DFT results

Q: What does rev-vdW-DF2 give for Pd5SnSe2 (palladium tin selenide) (I4/mmm) (biaxially strained by -3% in the (001) plane)?
A: The DOS within ~0.2 eV of E_F is 0.350 states/eV per atom.

Task: estimate the DFT-PBEsol result for SrCaLa2Au intermetallic (P4/mmm) (keeping the SrCaLa2Rh lattice).
Answer: c-axis resistivity–mean free path product 15.93 10⁻¹⁶ Ω m²

Q: What does DFT-HSE06 give for Ca2Au3Ga intermetallic (Pmm2)?
A: The B_0 is 59 GPa.

Task: estimate the DFT (LDA) result for LaZnAuAg intermetallic (R3m).
Answer: volume 21 Å³ per atom

Task: estimate the DD-PBE0 result for PbMnBr2I2 (C2/m).
Answer: calculated electronic band gap 3.5 eV

Q: What does PET-OMAD-S (machine-learned potential) give for Sc2CuAgSn2S6 (Cm)?
A: The volume is 20 Å³ per atom.

Q: What does GFN1-xTB (tight binding) give for WSe3 (Pm-3m) (+2.4% biaxial strain in the (001) plane) (remark: without LO-TO splitting)?
A: The ω_max(Γ) is 278 cm^-1.

Q: What does DFT-r2SCAN give for AgScSnO4 (silver scandium tin oxide) (I-4)?
A: The heat of formation is -1.9 eV atom⁻¹.